{"formula": "MgY2Ni4Si3", "sg": "P-4m2", "case": "+1% biaxial strain in the (110) plane", "xc": "LDA", "electronic DOS in a window of about ±0.2 eV centered on the Fermi energy [states/eV per atom]": 0.668}
{"formula": "MnPd2Co", "sg": "I4/mmm, no. 139", "xc": "LDA", "mean atomic volume [A^3/atom]": 13}
{"formula": "Hg3SnZnTe5", "sg": "R3m, no. 160", "xc": "PBEsol", "mean atomic volume [A^3/atom]": 27}
{"formula": "SrLi4Ge3", "sg": "P4/mmm", "xc": "SevenNet-0 (machine-learned potential)", "remark": "doubtful: it relaxed to a cell whose proportions differ from the given one's by over 8%", "mean atomic volume [A^3/atom]": 20}
{"formula": "Ti3GaN", "sg": "Cmcm", "xc": "HSE12s", "calculated bandgap [eV]": 0.0}
{"formula": "SiO2", "sg": "P6222", "xc": "optB88-vdW", "remark": "doubtful", "directionally averaged hole effective mass (harmonic mean) [m_e]": 2.640}
{"formula": "MoAu3", "sg": "Pmmn, no. 59", "xc": "LDA", "electronic DOS in a window of about ±0.2 eV centered on the Fermi energy [states/eV per atom]": 1.145, "spin polarization P close to the Fermi level [%]": 32.64, "largest on-site spin moment [Bohr magnetons]": 0.489}
{"formula": "TiNbCo4", "sg": "Pmma, no. 51", "xc": "PBEsol", "electronic DOS in a window of about ±0.4 eV centered on the Fermi energy [states/eV per atom]": 1.440, "spin polarization P close to the Fermi level [%]": -6.36, "largest on-site spin moment [Bohr magnetons]": 0.247, "energy relative to the ordered F-43m structure [meV atom⁻¹]": 1.096}